a-Si₃N₄ carrying 4.3 F and 4.3 NH per square nanometre, F atom (in F5W; bonded to W; one of 5 alike) of reacted WF6 (split into F5W (on N) and F (on Si)), coverage 0.86 per nm² | r2SCAN on r2SCAN+rVV10 geometries (remark: one small patch, and a learned potential made the glass; the surface is metastable, as it has a lower form; other products may be lower; less sure, as electrons probably drifted into a level that the hole pulls down) | F Bader charge (core-hole state, incl. hole charge): 0.06 e | change in adsorbate Bader electron population from the ground state to the core-hole state (overestimates electron transfer): 0.30
reaction Ni(Me-amd)2* → Ni(CH3NC(CH3)NCH2)(Me-amd)* + H* on Al/Ni-terminated NiAl(110) precovered with 21.9 Ni per nm², 1.64 nm² cell, Me-amd: N,N'-dimethylacetamidinate | harmonic transition-state theory on optB88-vdW//rev-vdW-DF2 (remark: the same calculation in rev-vdW-DF2 missed its lab check on clean surfaces' barriers; the program warned about an electronic state; may be too fast, as any rise to the separated fragments isn't counted) | log10 of the reactive sticking coefficient at 300 °C: 0.0
AlN, complex formed by a Ca substitutional on Al and a B substitutional on Al, charge +1, spin 1, about C1 symmetry, nucleus: Al with 4 N at 1.84 to 1.92 Å, 1.88 Å from the atom with the most spin | r2SCAN on HSE06 geometries (remark: the isotropic part lacks core polarization) | isotropic ²⁷Al HFCC: -26.0 MHz | b(²⁷Al) = (A∥ − A_iso)/2: 0.82 MHz
niobium interstitial in amorphous Zr₄₁Si₁₁N₄₈, relaxed from the largest voids, mean over sites | RPBE on r2SCAN geometries (remark: the same calculation in r2SCAN missed its lab check; a learned potential made the glass; some hops end in hardly any well; the glass settled further at some sites; single hops understate the barrier to diffusion) | lowest single-hop migration barrier: 1.08 eV
Mo diffusion along the coincident-site Ir(111)/SiO₂(0001) heterointerface (O-terminated α-quartz SiO₂), matched at 13:4 surface cells, rotated by 13.9°, SiO2 strained by -0.4% and -0.4% | DFT (r2SCAN) (remark: this method missed its lab check; an idealized interface) | diffusion barrier of the Mo_IrV_Ir pair along [1̄01]: 2.92 eV | diffusion barrier of the Mo_IrV_Ir pair along [12̄1]: 2.92 eV
BN in F4̄3m, #216, Cr substitutional on B, net spin 4 μB at charge -1 and 5 μB at charge -2 | DD-r2SCAN (remark: such barriers missed their lab check, and real ones can be far lower) | electron capture barrier Eb (classical, CCD, initial charge state q = -1): 0.00 eV | Marcus activation energy for electron capture by the defect in charge state -1: 0.00 eV
Ru in P6₃/mmc, #194, Ti-Cl complex (substitutional Ti and off-center substitutional Cl on two Ru sites), 96-site supercell, 3.71 Å apart, on lattice sites 4.27 Å apart, sharing 3 host neighbours, Cl beside 3 Ru | DFT (r2SCAN) | closest Cl-Ru contact: 2.28 Å | off-center displacement of Cl: 0.58 Å
GaN, complex formed by a vacancy on the N sublattice and a Zn substitutional on Ga, net spin 0 μB at charge +2 and 1 μB at charge +1 | HISS (remark: one charge is never the lowest (negative U)) | ΔQ (+2/+1): 3.88 amu^½ Å | largest shift in atomic position between the relaxed +2 and +1 charge states: 0.25 Å
beta-Ga2O3 in C2/m, In on Ga's site next to S on O's site, charge +1, spin 1/2, on the O site with 3 Ga at a mean 1.91 Å and the Ga site with 6 O at a mean 2.00 Å, about C1 symmetry, nucleus: Ga with 5 O at 1.93 to 2.08 Å and 1 S at 2.34 Å, 2.34 Å from the atom with the most spin | hybrid DFT (HSE06) (remark: this charge is never the stable one; the isotropic part lacks core polarization) | isotropic hyperfine parameter a(⁶⁹Ga): -28.3 MHz | ⁶⁹Ga anisotropic hyperfine parameter b (A∥ = a + 2b): 0.43 MHz
gaseous AlF3(py), name: trifluoro(pyridine)aluminium | binary-encounter-Bethe (BEB) theory on G0W0 levels//ωB97X-D3(BJ) (remark: not checked against measurements) | total EI cross section (12 eV): 0.0988 Å² | total EI cross section (15 eV): 0.949 Å² | total EI cross section (20 eV): 4.18 Å² | total EI cross section (30 eV): 9.83 Å² | total EI cross section (50 eV): 15.4 Å² | total EI cross section (70 eV): 17.2 Å²
Nb₂N in P3̄1m, #162, Bi substitutional on Nb | optB86b-vdW on r2SCAN geometries (remark: not checked against measurements) | heat of solution of bismuth (references: bulk Bi and bulk Nb): 4.69 eV
Ni segregated at the fcc Al Σ5 (310)[001] symmetric tilt GB, interstitial, 3.96 solute atoms per nm² | DFT (r2SCAN) | min. Ni-Al interatomic distance, d_min: 2.37 Å | GB expansion along the plane normal, referenced to the clean GB: 0.22 Å
hydroxylated α-Al₂O₃ (0001) with a bridging OH density of 15.3 nm⁻², reaction O-Al(iBu)2* + H2O → O-Al(iBu)(OH)* + isobutane (co-reactant's ligand exchange; following O-H* + Al(iBu)3 → O-Al(iBu)2* + isobutane; the grafted Al is bonded to one O and one OH of the surface), 1.37 nm² cell | r2SCAN+rVV10 | ZPE(TS) − ZPE(adsorbed reactants): -0.07 eV | ΔZPE‡ relative to the separated reactants: 0.02 eV | ZPE contribution to the adsorption energy of the intact reactant: 0.10 eV | change in zero-point energy from isolated reactants to isolated products: 0.12 eV
amorphous phase of In-Ga-Zn-O with 2:1:2 cation stoichiometry, Ga atom (bonded to 5 O; 3.75 Å from the defect) at interstitial H (charge -1; as H on metal; nearest metals In at 1.8 Å, In at 2.0 Å, Zn at 2.4 Å, Zn at 2.7 Å and In at 3.2 Å) | HSE06 on r2SCAN geometries (remark: such values missed their lab check; a learned potential made the glass; usually not the lowest form at this charge) | NQCC C_Q for Ga-71: 17.1 MHz
zinc blende polymorph of AlN with an anion-site As fraction of 4.17%, stress-free, Al48N46As2 cell | DFT (PBEsol) (remark: not checked against measurements) | relative energy with respect to the wurtzite phase: 51.6 meV per formula unit
CaF₂ in Fm3̄m, #225, complex formed by a Na substitutional on Ca and a Na substitutional on Ca, in its lowest form at each charge | hybrid DFT (HSE06) (remark: the spin is unsure; the supercell may bias an open shell's anisotropy; not checked against measurements) | P_min (q = 0), lowest principal value of the elastic dipole tensor Pij (P > 0 for expansion): -1.0 eV | intermediate principal elastic dipole component, charge 0 (sign convention: positive = expansive): 4.3 eV | highest principal component of the elastic dipole tensor, P_max (charge state 0, positive for expansion of the host): 6.1 eV
RhSi in Pnma, #62, migration of the Si vacancy, self-diffusion, axes b < a < c | optB86b-vdW on r2SCAN geometries (remark: not checked against measurements; a lower path may be missing; activation energies built on it missed their lab check) | activation energy for migration in the [010] direction: 1.16 eV | upper bound on the barrier to 3D long-range migration, Em: 1.67 eV
upward diffusion of subsurface nitrogen at the Al/Ru-terminated (110) facet of RuAl, the most weakly bound atom of an adsorbed layer of 5.3 N atoms/nm² (4 per cell), with the others left on the surface, from its most stable site up to 2.15 Å deep to that on the surface | rev-vdW-DF2 + harmonic transition-state theory (remark: not checked against measurements) | decadic logarithm of the 200 °C rate coefficient in s⁻¹: 7.7 | decadic logarithm of the 300 °C rate coefficient in s⁻¹: 8.7 | decadic logarithm of the 400 °C rate coefficient in s⁻¹: 9.3
underdense amorphous InGaZnO₄ of density 4.75 g/cm³, O atom (bonded to 1 In and 2 Ga; 2.98 Å from the defect) at an O vacancy with one H 4.3 Å away (charge +1; as H on metal; the missing O was bonded to 2 In and 1 Ga; the metals nearest to the vacant site are Ga at 1.9 Å, In at 2.4 Å, In at 2.9 Å, Zn at 3.3 Å and Zn at 4.0 Å) | HSE06 on r2SCAN geometries (remark: such values missed their lab check; a learned potential made the glass) | nuclear quadrupole coupling constant C_Q of ¹⁷O: 4.93 MHz
rhombohedral BaTiO3 in R3m, Zn on Ti's site | hybrid DFT (HSE06) (remark: the host's gap is unsure) | (0/+) charge transition level below the CBM: 3.65 eV | (2−/0) charge transition level above the VBM: 0.96 eV | (2−/0) charge transition level below the CBM: 3.20 eV
Si_N substitutional defect near the Si₃N₄/GaN interface, polar-face model, 3.9 Å into the GaN from interface 1, the Ga face, (0001), of GaN against Si3N4 | hybrid DFT (HSE06) (remark: one site in one model; a metastable level; this method missed its lab check) | defect transition level (0/-1) above EV of GaN: 1.89 eV
the aqueous cleavage of the Al-N bond of Al(NH2)2(NH3)-NHAl(NH2)2(NH3) (a cluster model of AlN) by acid hydrolysis with H3O⁺, 3 further explicit waters, etchant at 1 mol/L, hydrolysis | LC-ωPBE-D3(BJ)/SMD//B3LYP-D4 (remark: this method missed its lab check; the change with temperature is unreliable; the metal has fewer neighbors than in many solids, so may react far more easily than its film; the metal may hold too few waters; ωB97M-V's barriers on metals are below measured ones; forms with a further bridge, which can be much lower, were left out) | decadic logarithm of the Eyring–Polanyi rate per bond in s⁻¹ at 80 °C with etchant at 1 mol dm⁻³: 4.4 | decadic logarithm of the Eyring–Polanyi rate per bond in s⁻¹ at 160 °C with etchant at 1 mol dm⁻³: 6.0
gas-phase formation of W(NH₂)₃Cl₃ and HCl from W(NH₂)₂Cl₄ and NH₃ by protonolysis | ωB97X-D3(BJ) | ΔS_rxn at 298 K and 1 bar: -5.1 J/(mol K) | ZPE contribution to the enthalpy of reaction: -4.7 kJ mol⁻¹
GaAs, Ti substitutional on Ga, charge 0, spin 1/2, about D2d symmetry, nucleus: Ti with 4 As at 2.51 to 2.52 Å, part of the defect and with the most spin | hybrid DFT (HSE06) (remark: not checked against measurements) | ⁴⁷Ti quadrupolar coupling constant: 38.6 MHz | η: 0.00
monoclinic HfO₂, complex formed by a Li interstitial defect and a Ti substitutional on Hf, net spin 1 μB at charge 0 and 2 μB at charge -1 | HISS | ΔQ (0/-1): 1.60 amu^½ Å | largest shift in atomic position between the relaxed 0 and -1 charge states: 0.18 Å
amorphous phase of In-Ga-Zn-O with 10:1:1 cation stoichiometry, O atom (bonded to 3 In and 1 Zn; 2.83 Å from the defect) at an O vacancy holding one H (charge -1; as H on metal; the missing O was bonded to 4 In; nearest metals In at 2.0 Å, In at 2.5 Å, In at 2.5 Å, Ga at 2.7 Å and In at 3.2 Å) | LAK on r2SCAN geometries (remark: such values missed their lab check; a learned potential made the glass; it may ionize in a larger cell; metals trap two of the electrons, and in HSE06 such forms are almost never as stable as charge +1; includes a lasting rearrangement of the glass) | nuclear quadrupole coupling constant C_Q of ¹⁷O: 5.20 MHz
a-InZnO (In:Zn = 2:1), O atom (bonded to 3 In and 1 Zn; 2.88 Å from the defect) at interstitial H (charge +1; as a hydroxyl; nearest metals Zn at 2.4 Å, In at 2.5 Å, In at 2.6 Å, In at 2.7 Å and Zn at 2.8 Å) | DFT (r2SCAN) (remark: such values missed their lab check; a learned potential made the glass) | nuclear quadrupole coupling constant C_Q of ¹⁷O: 2.33 MHz | quadrupole asymmetry parameter η: 0.67
Hf₀.₅Zr₀.₅O₂ in the monoclinic P21/c structure, La content 6.25% of cation sites, oxygen-vacancy content 1.56% compensating and 1.56% uncompensated, per oxygen site, stress-free, one quasi-random Hf15Zr15La2O62 cell | r2SCAN+rVV10 (remark: not checked against measurements) | ΔE relative to the polar Pca2_1 phase: -11.6 meV per formula unit
a-InZnO (In:Zn = 5:1), O atom (bonded to 3 In; 3.29 Å from the defect) at two interstitial H from a split H2 (charge 0; as one H on metal and a hydroxyl; the metals nearest to either H are In at 1.8 Å, Zn at 2.3 Å, In at 2.6 Å, In at 2.8 Å and In at 3.2 Å) | LAK on r2SCAN geometries (remark: such values missed their lab check; a learned potential made the glass; the sign means little, as η is near 1) | nuclear quadrupole coupling constant C_Q of ¹⁷O: -5.06 MHz
zinc blende AlN with Ca on 25% of the cation sites and Sn on 25% of the cation sites, stress-free, one quasi-random Al24Ca12Sn12N48 cell | DFT (r2SCAN) (remark: not checked against measurements) | relative energy with respect to the wurtzite phase: 75.1 meV per formula unit
Se at the coincidence interface of Cu(111) with Ru(0001), one solute atom per 0.72 nm², matched at 13:12 surface cells, rotated by 16.1°, Ru strained by -2.7% and -2.7% | DFT (PBEsol) (remark: the same calculation in r2SCAN missed its lab check; an idealized interface, with no sites tried inside the Ru; the conductor would break within itself first) | Rice-Wang change in work of separation per solute atom, solute on the Ru fracture surface (negative if embrittling): -2.67 eV
gaseous GeF2Cl2, name: dichlorodifluorogermane | G0W0@ωB97X-D3(BJ)//ωB97X-D3(BJ) (remark: not checked against measurements) | electron binding energy of occupied level 10, numbered downward from the highest with degenerate levels taken together: 26.1 eV | electron binding energy of occupied level 11, numbered downward from the highest with degenerate levels taken together: 27.0 eV | electron binding energy of occupied level 12, numbered downward from the highest with degenerate levels taken together: 37.3 eV